Calculated properties

Task: estimate the HSE06 + transition-state theory with r2SCAN prefactors result for O vacancy in low-density a-InGaZnO4 (density 5.53 g/cm³) (S8 (168-atom structural model)) (remark: a learned potential made the glass; not checked against measurements).
Answer: log10 defect diffusivity (cm²/s), 100 °C, EF at conduction band minimum, trapping at q = 0 -22.5, log10 defect diffusivity (cm²/s), 200 °C, EF at conduction band minimum, trapping at q = 0 -18.2, log10 defect diffusivity (cm²/s), 300 °C, EF at conduction band minimum, trapping at q = 0 -15.3 and log10 defect diffusivity (cm²/s), 400 °C, EF at conduction band minimum, trapping at q = 0 -13.3